Simulation summary

clean Si(001)-2×1, calculated in a cell of four dimers, reaction Si2H6(g) → Si2H5* + H* (dissociative adsorption) at the two atoms of one dimer (bare Si and bare Si), 1.18 nm² cell by rev-vdW-DF2//r²SCAN+rVV10 (remark: not checked against measurements) => E_ads of the unreacted molecule (negative = bound) -0.52 eV, ΔE_rxn from the separated reactants to the product -2.31 eV
aminated monoclinic HfO2(001) surface carrying 3.8 μ-NH2 and 3.8 μ-OH groups per nm², etch step *Hf + *NH2 + HF(g) → *Hf-F + NH3(g) (HF turning NH2 into NH3), 1.06 nm² surface cell by HSE06-D3(BJ)//r²SCAN+rVV10 (remark: not checked against measurements; the surface is metastable, as it has a lower form) => adsorption energy E_ads prior to reaction, with negative values for exothermic adsorption -0.33 eV, reaction energy at infinite separation of both reactants and products -0.21 eV, lowest reaction energy found among the sites, separated reactants to separated products -0.94 eV, energy of the adsorbed products relative to the separated reactants, before desorption -1.37 eV
α-cristobalite SiO2(101) with single silanols (one OH per surface Si) at 4.9 per nm², reaction O-H* + ZrCl4 → O-ZrCl3* + HCl (first ligand exchange), 1.63 nm² surface cell by ωB97M-V//r²SCAN+rVV10 (remark: not checked against measurements) => E_ads of the unreacted molecule (negative = bound) -1.24 eV, E_rxn (separated products vs. separated reactants) -0.59 eV, overall reaction energy at the best site found, separated reactants to separated products -0.74 eV, E(adsorbed products) − E(separated reactants), before desorption -0.70 eV, E_des of the gaseous product 0.11 eV
clean GaN(10-10) surface, reaction SiH4(g) → SiH3* + H* (dissociative adsorption; SiH3 goes to the N atom and H to the Ga atom) at two top atoms that surface each other across a trough (bare Ga and bare N), 1.32 nm² surface cell by rev-vdW-DF2//r²SCAN+rVV10 (remark: not checked against measurements) => E_ads of the unreacted molecule (negative = bound) -0.41 eV, ΔE_rxn from the separated reactants to the product -1.61 eV
adsorbate-free Ge(001)-(2×1), reaction GeCl4(g) → GeCl3* + Cl* (dissociative adsorption; the two halves go to facing atoms of two dimer rows) at whichever two nearby dimer atoms give the lowest path (bare Ge and bare Ge), 2.56 nm² surface cell by r²SCAN+rVV10 (remark: not checked against measurements) => E_ads of the unreacted molecule (negative = bound) -0.46 eV, ΔE_rxn from the separated reactants to the product -2.07 eV, E(product, best site found) − E(separated reactants) -2.46 eV
Si(001)-(2×1):Cl, reaction GeH4(g) + Cl* → GeH3* + HCl(g) (exchange with a surface group; the two bonds swap partners) at a surface Ge atom next to Ge, 2.36 nm² surface cell by ωB97M-V//r²SCAN+rVV10 (remark: not checked against measurements) => E_ads of the unreacted molecule (negative = bound) -0.16 eV, E_rxn (separated products vs. separated reactants) 0.00 eV, E(adsorbed products) − E(separated reactants), before desorption 0.09 eV
MgO(100) at zero adsorbate coverage, ligand transfer O* + SOCl2 → O-SOCl* + Cl*, which hands Cl to a top Mg atom (originally bonded to 5 O), 1.41 nm² surface cell by HSE06-D3(BJ)//r²SCAN+rVV10 (remark: not checked against measurements) => adsorption energy E_ads prior to reaction, with negative values for exothermic adsorption -2.11 eV, best-site reaction energy, ΔE_r, with the separated reactants as the zero of energy -1.76 eV